| Crystal | Space group | System | Functional | Result |
|---|---|---|---|---|
| spinel MgIn<sub>2</sub>O<sub>4</sub> | - | - | MACE-MPA-0 (machine-learned potential) | mean atomic volume 13 Å3/atom |
| Sr<sub>2</sub>SnZrO<sub>6</sub> | P4/mmm | external pressure of 6 GPa | DFT (PBE) | computed electronic band gap 4.2 eV |